a-SiO2 with a surface OH coverage of 4.1 per nm², reaction O-H* + Hf(NMe2)4 → O-Hf(NMe2)3* + HNMe2 (Hf(NMe2)4 = tetrakis(dimethylamido)hafnium) at a full inhibitor layer of dichlorodimethylsilane (bound by SiMe2Cl2 + H* → SiC2H6Cl* + HCl; 2.8 per nm²), 1.45 nm² surface unit cell, gas-phase pressure of 10 Pa
functional: transition-state theory on ωB97M-V//r2SCAN+rVV10
remark: not checked against measurements; one patch of a glass that a learned potential made; the slab has a lower form; with estimated vibrations
lg(k_des/s⁻¹) for gaseous product desorption, T = 250 °C: 12.3